Computed values

We ran r²SCAN on a regular Si-Si bond with added H and OH near the interface of SiO2 on Si(001) (model 3) (1.6 Å on the silicon side of interface no. 1) (remark: one site in one model; a lower structure may be missing; its depth differs with its charge; not checked against measurements) and found that its binding energy (positive if bound) relative to a free H atom and a free OH radical (charge 0 before and after) is 5.60 eV, its binding energy (positive if bound) relative to a free H atom and a free OH radical (Fermi level at the VBM of Si) is 5.60 eV, its binding energy (positive if bound) relative to a free H atom and a free OH radical (Fermi level at mid-gap of Si) is 5.60 eV and its binding energy (positive if bound) relative to a free H atom and a free OH radical (Fermi level at the CBM of Si) is 5.60 eV.